DFT results

| crystal | case | method | remark | result |
|---|---|---|---|---|
| pristine NiAl(110) | N atom (in N2; bonded to N, and to Ni of the surface) of reacted N2O (split into N2 (on Ni) and O (on Al and Ni)), θ = 1.08 nm⁻² | PBEsol ΔSCF on r2SCAN+rVV10 geometries | its lab check passed, but had no case like this; other products may be lower | E_B(N 1s) (E_F = 0, calibrated to one experimental line) 400.64 eV |
| amorphous SiO2 surface with OH at an areal density of 4.1 nm⁻² | N atom (in a molecule with no bond to the surface; bonded to 2 C; accepting an H bond from O) of intact adsorbed imidazole, θ = 0.69 nm⁻² | PBEsol ΔSCF on r2SCAN+rVV10 geometries | its lab check passed, but had no case like this; one small patch, and a learned potential made the glass; the surface is metastable, as it has a lower form | N 1s core ionization energy (relative to the vacuum level of the surface with no adsorbate, calibrated using one experimental peak) 404.68 eV |
| clean m-HfO2(-111) | N atom (bonded to 2 C and Hf, and to Hf of the surface; N-C 1.46 to 1.48 Å, N-Hf 2.34 Å, N-surface Hf 2.38 Å) of intact adsorbed HfCp(NMe2)3, θ = 0.76 nm⁻² | PBEsol ΔSCF on r2SCAN+rVV10 geometries | its lab check passed, but had no case like this | N 1s core ionization energy (relative to the vacuum level of the surface with no adsorbate, calibrated using one experimental peak) 403.41 eV |
| pristine TiN(100) | N atom (bonded to 3 C; one of 2 alike) of intact adsorbed 1,3-dimethylimidazol-2-ylidene, θ = 0.86 nm⁻² | PBEsol ΔSCF on r2SCAN+rVV10 geometries | its lab check passed, but had no case like this; the hole is probably overscreened in this small cell | E_B(N 1s) (E_F = 0, calibrated to one experimental line) 401.69 eV; N 1s chemical shift referenced to the substrate's own N 1s line 4.26 eV |
| NH2/NH-terminated a-Si3N4 (4.3 NH2 nm⁻², 4.3 NH nm⁻²) | surface N atom (bonded to H and Si, and to C of the adsorbate; 0.4 Å below the adsorbate-free surface's top heavy atom) beside reacted CO (inserted into a surface Si-N bond), θ = 0.86 nm⁻² | PBEsol ΔSCF on r2SCAN+rVV10 geometries | its lab check passed, but had no case like this; one small patch, and a learned potential made the glass; the surface is metastable, as it has a lower form; other products may be lower | N 1s core ionization energy (relative to the vacuum level of the surface with no adsorbate, calibrated using one experimental peak) 402.78 eV; N 1s chemical shift referenced to the substrate's own N 1s line 1.62 eV |
| pristine AlN(10-10) | surface N atom (bonded to 3 Al, and to Mo of the adsorbate; 0.1 Å above the adsorbate-free surface's top heavy atom) beside reacted MoO2Cl2 (split into ClMoO2 (on Al and N) and Cl (on Al)), θ = 1.08 nm⁻² | r2SCAN ΔSCF on r2SCAN+rVV10 geometries | its lab check passed, but had no case like this; other products may be lower | N 1s core ionization energy (relative to the vacuum level of the surface with no adsorbate, calibrated using one experimental peak) 401.08 eV; N 1s chemical shift referenced to the substrate's own N 1s line -0.03 eV; N 1s initial-state shift vs. the substrate line 0.23 eV; core-hole screening contribution to the N 1s BE shift relative to the substrate signal -0.26 eV |
| pristine GaN(10-10) | surface N atom (bonded to 3 Ga, and to In of the adsorbate; level with the adsorbate-free surface's top heavy atom) beside reacted InMe3 (split into CH3In (on Ga and N), CH3 (on N) and CH3 (on Ga)), θ = 1.01 nm⁻² | PBEsol ΔSCF on r2SCAN+rVV10 geometries | its lab check passed, but had no case like this; other products may be lower | N 1s core ionization energy (relative to the vacuum level of the surface with no adsorbate, calibrated using one experimental peak) 402.06 eV; N 1s chemical shift referenced to the substrate's own N 1s line -0.02 eV |
| Si(100)-(2×1) with one OH and one H coadsorbed on each dimer in a non-alternating arrangement along the row | N atom (in C12H33HfN4; bonded to H, 2 C and Hf) of reacted Hf(NEtMe)4 (turned into C12H33HfN4 (with H from the slab, on O)), θ = 0.42 nm⁻² | HSE06 ΔSCF on r2SCAN+rVV10 geometries | its lab check passed, but had no case like this; other products may be lower | N 1s core ionization energy (relative to the vacuum level of the surface with no adsorbate, calibrated using one experimental peak) 404.46 eV |
| Mo(110) (clean surface) | N atom (bonded to 2 C and Ta; one of 2 alike) of intact adsorbed Ta(NMe2)5, θ = 0.89 nm⁻² | PBEsol ΔSCF on r2SCAN+rVV10 geometries | its lab check passed, but had no case like this; partly dissociated, with a bond stretched by over 18%; at best metastable, as a reacted form is lower; the hole is probably overscreened in this small cell; a charge-transfer final state, so the main line may lie higher | E_B(N 1s) (E_F = 0, calibrated to one experimental line) 398.16 eV |
| (2×2)-O_fcc/Ir(111) at θ_O = 0.25 | N atom (bonded to 2 C and Ti; one of 2 alike) of intact adsorbed Ti(NMe2)4, θ = 0.98 nm⁻² | PBEsol ΔSCF on r2SCAN+rVV10 geometries | its lab check passed, but had no case like this; partly dissociated, with a bond stretched by over 18% | E_B(N 1s) (E_F = 0, calibrated to one experimental line) 397.66 eV |
| clean α-Al2O3(0001) surface | N atom (bonded to N and C) of intact adsorbed benzotriazole, θ = 0.73 nm⁻² | PBEsol ΔSCF on r2SCAN+rVV10 geometries | its lab check passed, but had no case like this; less sure, as electrons probably drifted into a level that the hole pulls down | N 1s core ionization energy (relative to the vacuum level of the surface with no adsorbate, calibrated using one experimental peak) 405.02 eV |
| amorphous HfO2 between TaN(001) electrodes with 4.8 more O per nm² | N atom (bonded to 5 Ta at 2.11 to 2.33 Å; in the electrode's outer plane) in a stack | LAK ΔSCF on r2SCAN geometries | atoms' shifts narrowly missed their lab check; one small model of the interface; the stack has a lower, rebuilt form | E_B(N 1s) relative to E_F, calibrated to one measured peak 397.92 eV; N 1s core-level shift (CLS) with respect to the mean line inside the electrode -0.05 eV |
| clean amorphous InGaZnO4 | N atom (bonded to 2 C and Zr, and to Zn of the surface) of intact adsorbed Zr(NMe2)4, θ = 0.86 nm⁻² | HSE06 ΔSCF on r2SCAN+rVV10 geometries | its lab check passed, but had no case like this; one small patch, and a learned potential made the glass; partly dissociated, with a bond stretched by over 18% | N 1s core ionization energy (relative to the vacuum level of the surface with no adsorbate, calibrated using one experimental peak) 404.46 eV |
| bare Ru(0001) | N atom (bonded to 2 C and Sn, and to Ru of the surface; one of 2 alike) of intact adsorbed Sn(NMe2)4, coverage 0.99 per nm² | r2SCAN ΔSCF on r2SCAN+rVV10 geometries | its lab check passed, but had no case like this; partly dissociated, with a bond stretched by over 18%; at best metastable, as a reacted form is lower | E_B(N 1s) (E_F = 0, calibrated to one experimental line) 397.59 eV |
| amorphous HfO2 film with TiN(001) top and bottom electrodes and 5.2 × 10¹⁴ cm⁻² of extra oxygen | N atom (bonded to 5 Ti at 2.06 to 2.15 Å; 3.1 Å from the defect's centre; in the electrode's outer plane) at F on O's site (1.9 Å into the amorphous HfO2 from the electrode's outer plane) in a stack | r2SCAN ΔSCF | atoms' shifts narrowly missed their lab check; one small model of the interface; the stack has a lower, rebuilt form | E_B(N 1s) relative to E_F, calibrated to one measured peak 396.63 eV; N 1s core-level shift (CLS) referenced to the mean binding energy within the electrode in the absence of the defect -0.66 eV |
| gaseous acetonitrile (MeCN) | N atom (bonded to C), isolated molecule | PBEsol ΔSCF on r2SCAN+rVV10 geometries | - | N 1s binding energy (referenced to the vacuum level, calibrated to one measured line) 405.38 eV; nitrogen 1s core-electron binding energy shift (ΔCEBE) from N bonded to 3 H in gaseous NH3 -0.14 eV |
| bare cubic TaN(100), distorted | N atom (in C3H10NSi; bonded to H and Si, and to Ta of the surface) of reacted SiMe3(NHSiMe3) (split into C3H10NSi (on Ta) and C3H9Si (on Ta)), coverage 0.65 per nm² | PBEsol ΔSCF on r2SCAN+rVV10 geometries | its lab check passed, but had no case like this; the thin slab distorts; the surface is metastable, as it has a lower form; the slab is probably too thin, so it may be 0.4 eV off; other products may be lower | E_B(N 1s) (E_F = 0, calibrated to one experimental line) 397.32 eV; N 1s chemical shift referenced to the substrate's own N 1s line -1.31 eV |
| bare Pnma-NiSi(010) (shortest cell edge along b) | N atom (bonded to H and 2 C, and to Si of the surface) of intact adsorbed HNEt2, θ = 0.89 nm⁻² | PBEsol ΔSCF on r2SCAN+rVV10 geometries | its lab check passed, but had no case like this; the thin slab distorts; the surface is metastable, as it has a lower form | E_B(N 1s) (E_F = 0, calibrated to one experimental line) 400.72 eV |
| W(110) (clean surface) | N atom (in C6H15NSi; bonded to 2 C and Si, and to W of the surface) of reacted SiH3(NiPr2) (split into C6H16NSi (on W) and H (on W)), θ = 0.88 nm⁻² | PBEsol ΔSCF on r2SCAN+rVV10 geometries | its lab check passed, but had no case like this; other products may be lower | E_B(N 1s) (E_F = 0, calibrated to one experimental line) 398.75 eV |
| Si0.5Ge0.5(100)(2×1) surface with one hydrogen atom bonded to each end of every dimer | N atom (in F2N; bonded to 2 F, and to Ge of the surface) of reacted NF3 (split into F2N (on Ge) and F (on Si)), θ = 0.82 nm⁻² | HSE06 ΔSCF on r2SCAN+rVV10 geometries | one random arrangement of the alloy; other products may be lower; less sure, as electrons probably drifted into a level that the hole pulls down | N 1s core ionization energy (relative to the vacuum level of the surface with no adsorbate, calibrated using one experimental peak) 406.65 eV |
| pristine RuAl(110) | N atom (bonded to N) of intact adsorbed N2, θ = 1.00 nm⁻² | PBEsol ΔSCF on r2SCAN+rVV10 geometries | its lab check passed, but had no case like this | E_B(N 1s) (E_F = 0, calibrated to one experimental line) 398.62 eV |
| gaseous tetrakis(ethylmethylamido)tin (Sn(NEtMe)4) | N atom (bonded to 2 C and Sn; one of 4 alike), isolated molecule | PBEsol ΔSCF on r2SCAN+rVV10 geometries | - | N 1s binding energy (referenced to the vacuum level, calibrated to one measured line) 403.29 eV; nitrogen 1s core-electron binding energy shift (ΔCEBE) from N bonded to 3 H in gaseous NH3 -2.23 eV |